[DFT-r2SCAN] LiAgZnSiSe3Te in P1: calculated band-gap energy = 1.2 eV
[AM05] CuNiZrSi2 in I-4m2, no. 119: volume = 14 Å3/atom
[DFT-r2SCAN] ZnHg2PbS4 in Pmm2, no. 25 (remark: doubtful): directionally averaged hole effective mass (harmonic mean) = 0.708 m0
[DFT-PBEsol] Hg2SiTe4 in I-42m, no. 121 (remark: doubtful): static εr = 18